Calculated properties

formula & symmetry & case & functional & remark & result \\
\hline
bare TiN(100) & - & reaction MoF6 → MoF5* + F* at a full inhibitor layer of pyridine (bound by pyridine → C5H4N* + ½ H2; 4.5 per nm²), 1.78 nm² cell & rev-vdW-DF2//r2SCAN+rVV10 & not checked against measurements; from a constrained structure, not a true saddle; the top may be a constrained point on the way into the layer & ΔE‡ relative to the separated reactants -0.74 eV; shift of the transition-state energy by the inhibitor, inhibited less uninhibited surface, each at its best site 2.88 eV \\
gaseous RhH(C2H4)CpCl & - & - & ωB97X-D3(BJ) & - & permanent electric dipole moment (μ) 5.51 D \\
amorphous Ga-Zn-O with Ga:Zn = 1:5 & - & Zn atom (neighbours O at 1.98, 2.03, 2.06 and 2.08 Å; H at 1.80 Å; nearest metal Zn at 2.86 Å; 1.8 Å from the defect) at interstitial H (charge 0; as H on metal; nearest metals Zn at 1.7 Å, Zn at 1.8 Å, Zn at 3.0 Å, Zn at 3.2 Å and Zn at 3.3 Å) & r2SCAN & a learned potential made the glass; the isotropic part lacks core polarization; this form is never the stable one in HSE06 & isotropic ⁶⁷Zn hyperfine coupling constant -36.6 MHz; zinc-67 principal hyperfine parameter A of smallest magnitude -23.5 MHz; ⁶⁷Zn hyperfine tensor eigenvalue of second-largest magnitude -38.2 MHz; principal value of A(⁶⁷Zn) with the largest magnitude -48.2 MHz \\
RhAl (rhodium aluminide) & Pm-3m & platinum on an aluminum site at an antiphase domain boundary lying on (110), with a shift of 1/2[1-11], after sliding sideways from the ideal structure & RPBE on r2SCAN geometries & not checked against measurements; the reference site may not be converged & segregation energy at the site closest to the fault plane (negative = bound) -0.153 eV \\
beta-gallium(III) oxide & - & defect pair of the gallium vacancy and an aluminum-for-gallium substitution, in the lowest form on its migration path & r2SCAN & depends on the cell's size; a rival form or path lies close; not checked against measurements & relaxation volume of the defect with charge -3, electron chemical potential at the VBM 1.2 Å³; ΔV_rel (q = -3, EF = EC) -20.4 Å³ \\
CO2(a) → CO(a) + O(a) on the Al-terminated (110) face of Al3Ti & - & - & optB88-vdW//rev-vdW-DF2 & the same calculation in rev-vdW-DF2 missed its lab check & activation barrier relative to the adsorbed reactant 0.06 eV; transition-state energy relative to the gas-phase reactant -0.83 eV \\
MgO & Fm-3m & Y on Mg's site & r2SCAN & - & dNN(Y–O) at q = +1 2.20 angstrom; off-center displacement of Y (charge state +1) 0.00 angstrom; dNN(Y–O) at q = 0 2.21 angstrom; off-center displacement of Y (charge state 0) 0.00 angstrom \\
uncovered Mo(110) substrate & - & one impact of a neutral 25 eV Ar atom, incident along the normal, aimed at a point 0.1 Å from the middle of the widest gap between the top atoms, on a line that passes 1.56 Å from Mo at the top and 1.72 Å from Mo at the top, slab at 0 K, depths below the host's highest atom, negative above it & r2SCAN molecular dynamics & one trajectory, not a mean & ΔPE at 1.2 fs -0.03 eV; ΔPE at 7.1 fs 0.04 eV; ΔPE at 13 fs 0.40 eV; ΔPE at 19 fs 1.58 eV; ΔPE at 25.3 fs 5.35 eV; ΔPE at 32.8 fs 13.84 eV \\
gas-phase reaction SiH3(OEt) → SiH2(OEt) + H & - & - & PBE0-D3(BJ) & - & R(Si-H_LG) in the reactant, LG = leaving group 1.489 angstrom; overall Wiberg-Mayer bond order between the leaving ligand and the rest of the complex 0.91; relaxed bond force constant k_relaxed for the bond that dissociates 276 N/m; sum of Bader atomic charges over the leaving ligand in the reactant -0.68 e; vertical electronic dissociation energy (unrelaxed fragments) 385 kJ/mol \\
an O vacancy in amorphous In-Ga oxide (In:Ga = 1:1) & - & 180-atom sample no. 4 & r2SCAN & a learned potential made the glass; not checked against measurements; the RPA puts such levels lower in energy; corrected for the glass's own relaxation & energy of the conduction band minimum relative to the (+2/0) transition level, between each charge state's most favourable site -0.26 eV \\
gaseous Fe(C4H6)(CO)3⁺ & - & doublet, cation of: (butadiene)tricarbonyliron & PBE0-D3(BJ)//ωB97X-D3(BJ) & - & quartet–doublet electronic energy gap (EQ − ED) 0.45 eV \\
fcc aluminum & - & substitutional lithium impurity & RPBE & the same calculation in PBEsol missed its lab check & trace of the relaxation volume tensor -0.8 Å³; strain derivative of the formation energy under tensile biaxial strain in the (111) plane 4 meV/%; dE_f/dε (uniaxial stress ∥ [100], tensile ε > 0) 1 meV/% \\
(101) surface of α-cristobalite SiO2 with a single-silanol density of 4.9 nm⁻² & - & etch step (*O)2TiF2 + HCl(g) → (*O)TiClF2 + *OH (HCl breaking the Ti-O back bond; once the site has reacted with 1 HF; Ti in place of the reacting Si atom; the site also has a dative bond to *OH), 1.63 nm² cell & RPBE//r2SCAN+rVV10 & r2SCAN+rVV10 missed its lab check on barriers & activation energy from the adsorbed state 0.87 eV; saddle-point energy relative to the separated-reactant asymptote 0.77 eV; back-reaction barrier from an intermediate 0.29 eV \\
melt-quenched amorphous InGaZnO4 (quench rate 3 K/ps) & - & In atom (neighbours O at 2.07, 2.08, 2.14, 2.21, 2.38 and 2.38 Å; nearest metal Zn at 3.07 Å; 2.69 Å from the defect) at interstitial H (charge +1; as a hydroxyl; nearest metals Ga at 2.5 Å, Ga at 2.5 Å, In at 2.7 Å, In at 2.7 Å and In at 3.0 Å) & LAK ΔSCF on r2SCAN geometries & not checked against measurements; a learned potential made the glass; without the cell's charged background, about 0.2 eV higher per unit of positive charge & In 3d core-level shift (CLS) from the mean In binding energy in the pristine film 0.26 eV \\
bare (111) face of copper & - & (diisopropylamino)silane adsorbed on a full inhibitor layer of aniline (bound by aniline → C6H6N* + ½ H2; 5.4 per nm²), 1.48 nm² cell, gas at 10 Pa & transition-state theory on r2SCAN+rVV10 & not checked against measurements; with estimated vibrations & log10 θeq of the intact molecule at 250 °C, neglecting reactions -10.4 \\
amorphous In-Ga-Zn-O (In:Ga:Zn = 3:1:2) & - & O atom (bonded to 3 In and 1 Zn; 2.97 Å from the defect) at an O vacancy holding one H (charge +1; as H on metal; the missing O was bonded to 3 In and 1 Zn; nearest metals Zn at 1.8 Å, In at 2.1 Å, In at 2.5 Å, In at 2.6 Å and Zn at 3.6 Å) & r2SCAN & not checked against measurements; a learned potential made the glass; without the cell's charged background, about 0.2 eV higher per unit of positive charge; with the core hole its sign may differ & initial-state contribution to the O 1s binding energy shift from the average over O atoms in the defect-free film 0.00 eV; defect-induced initial-state shift in the O 1s binding energy of the same atom -0.01 eV \\